Simulation summary

At the HSE06 level, a Sr substitutional on B in cubic boron nitride (remark: this charge state isn't settled) shows a minimum Sr–N interatomic distance in charge state +2 of 2.01 angstrom, a displacement of Sr from the lattice site in charge state +2 of 0.07 angstrom, a minimum Sr–N interatomic distance in charge state +1 of 1.98 angstrom, a displacement of Sr from the lattice site in charge state +1 of 0.26 angstrom, a minimum Sr–N interatomic distance in charge state 0 of 1.96 angstrom and a displacement of Sr from the lattice site in charge state 0 of 0.25 angstrom.